When R-3m PdCoO2(0001) on Pm-3m Sc3InN(100), fit 3 is calculated with r²SCAN+rVV10, the work of separation is 5.44 J/m², the shortest distance across is 2.00 Å and the contact potential is 4.50 eV. When Mg$_2$Si(110) (Fm-3m) on top of YNiSb(110) (F-43m) is calculated with r²SCAN+rVV10, the work of separation is 1.96 J/m², the shortest distance across is 2.31 Å and the interface dipole is 0.0455 eV. When SiO$_2$(101) (P4$_1$2$_1$2) on top of MgCl$_2$(0001) (P-3m1) is calculated with r²SCAN+rVV10, the work of separation is 0.533 J/m², the shortest distance across is 1.85 Å and the interface dipole is 0.935 eV. We ran r²SCAN+rVV10 on CuAlS$_2$(110) (I-42d) on top of Si(110) (Fd-3m), fit 2 and found that its work of separation is 2.02 J/m², its shortest distance across is 2.25 Å and its interface dipole is -0.274 eV. When Ti(10-11) (P6$_3$/mmc) on top of CaSnO$_3$(01-12) (R-3) is calculated with r²SCAN+rVV10 (remark: this method failed a lab check: work of separation), the work of separation is 3.63 J/m². We ran r²SCAN+rVV10 on V$_2$O$_5$(001) (P2$_1$/m) on top of SrF$_2$(111) (Fm-3m) and found that its work of separation is 0.217 J/m², its shortest distance across is 2.71 Å and its interface dipole is -0.249 eV. When P63/mmc Hf(0001) on P63/mmc InSe(0001) is calculated with r²SCAN+rVV10 (remark: this method failed a lab check: work of separation), the work of separation is 1.98 J/m². We ran r²SCAN+rVV10 on LiF(100) (Fm-3m) on top of MgAs$_4$(101) (P4$_1$2$_1$2) and found that its work of separation is 0.311 J/m², its shortest distance across is 1.98 Å and its interface dipole is -1.34 eV. We ran r²SCAN+rVV10 on P63/mmc GaSe(0001) on P4/nmm BiOBr(001) and found that its work of separation is 0.195 J/m², its shortest distance across is 3.63 Å and its interface dipole is -0.0838 eV. When CdF$_2$(110) (Fm-3m) on top of Sc$_2$Se$_3$(001) (Fddd) is calculated with r²SCAN+rVV10, the work of separation is 1.25 J/m², the shortest distance across is 2.05 Å and the interface dipole is -1.31 eV. We ran r²SCAN+rVV10 on YGe(001) (Cmcm) on top of MgO(100) (Fm-3m) (remark: this method failed a lab check: work of separation) and found that its work of separation is 0.651 J/m². When HfO$_2$(110) (Pca2$_1$) on top of KPrS$_2$(10-14) (R-3m) is calculated with r²SCAN+rVV10, the work of separation is 0.985 J/m², the shortest distance across is 2.31 Å and the interface dipole is -0.252 eV.